1. isolated slab with 6 metal-atom layers built from bulk P21/c ZrO$_{2}$ in the (-111) orientation, bare, Al_Zr (1) and F_O (1) per 44 Å² cell, both in the outermost cation layer: r2SCAN on r2SCAN+rVV10 geometries (remark: the same calculation in r2SCAN+rVV10 missed its lab check) segregation energy relative to the film center (negative = favorable) -1.016 eV per Al
2. anatase TiO$_{2}$ (101) (bulk I41/amd, free-standing slab, 6 cation layers), 1 Al (on Ti) + 1 H (interstitial) per 39 Å² 2×1 cell, clean faces, dopants in the first cation layer: LDA on r2SCAN+rVV10 geometries (remark: the same calculation in r2SCAN+rVV10 missed its lab check) segregation energy relative to the film center (negative = favorable) -0.349 eV per Al
3. a free-standing (101) film of 6 cation layers cut from tetragonal (P42/nmc) HfO2, indexed on a 3.6 × 3.6 × 5.2 Å cell, with 2 H2O taken up on each face, doped with 2 Al for Hf and 1 O vacancy per 45 Å² cell, dopants in the outermost cation layer at the face with the lower vacuum level before doping: r2SCAN on r2SCAN+rVV10 geometries (remark: the same calculation in r2SCAN+rVV10 missed its lab check; includes the doped film's leaving its phase) segregation energy relative to the film center (negative = favorable) -0.581 eV per Al